Q: What does PBEsol+D3(BJ) give for beryllium sulfide (R-3m)?
A: The frequency of the highest optical mode at Γ in the computed cell is 694.2 cm⁻¹.

Q: What does DFT-PBEsol give for RbCrTe2 (R3m)?
A: The frequency of the highest optical mode at Γ in the computed cell is 221.0 cm⁻¹ and the maximum site-projected spin moment is 3.145 Bohr magnetons.

Q: What does SevenNet-0 (machine-learned potential) give for KYLuF7 (Amm2)?
A: The frequency of the highest optical mode at Γ in the computed cell is 512.2 cm⁻¹.

Task: estimate the DFT-HSE06 result for LaAuSbH (P3m1).
Answer: frequency of the highest optical mode at Γ in the computed cell 1354 cm⁻¹

Q: What does PET-OMat-S (machine-learned potential) give for Cr2AlB2 MAB phase?
A: The frequency of the highest optical mode at Γ in the computed cell is 883.5 cm⁻¹.

Q: What does EAM (force field) give for ZrCo3Al2 (P4/mmm)?
A: The frequency of the highest optical mode at Γ in the computed cell is 320.2 cm⁻¹.

Task: estimate the r2SCAN+D3(BJ)-ATM result for NaHClF (Pmn21).
Answer: frequency of the highest optical mode at Γ in the computed cell 2474 cm⁻¹ and mixing energy relative to NaHF2 and NaHCl2 in the Pnnm structure 7.960 meV atom⁻¹

Task: estimate the DFT-PBEsol result for AuCrS2 (R-3m) (+2% biaxial strain parallel to (10-10)).
Answer: frequency of the highest optical mode at Γ in the computed cell 396.5 cm⁻¹, maximum site-projected spin moment 2.684 Bohr magnetons, strain energy 10.16 meV atom⁻¹ and average of the two in-plane principal stresses (tension taken as positive) 4.370 GPa

Task: estimate the PET-OMAD-S (machine-learned potential) result for RbCsAg2Te2 (C2/m).
Answer: frequency of the highest optical mode at Γ in the computed cell 147.6 cm⁻¹

Q: What does DFT-HSE06 give for VInF3 (Pm-3m) (-2% biaxial strain parallel to (111))?
A: The frequency of the highest optical mode at Γ in the computed cell is 498.0 cm⁻¹, the maximum site-projected spin moment is 2.441 Bohr magnetons, the strain energy is 3.344 meV atom⁻¹ and the average of the two in-plane principal stresses (tension taken as positive) is -1.809 GPa.

Q: What does DFT-r2SCAN give for NiSc2SiO6 (R-3)?
A: The frequency of the highest optical mode at Γ in the computed cell is 766.4 cm⁻¹ and the maximum site-projected spin moment is 1.681 Bohr magnetons.

Q: What does DFT-r2SCAN give for CuGaSeS (I212121)?
A: The frequency of the highest optical mode at Γ in the computed cell is 333.2 cm⁻¹.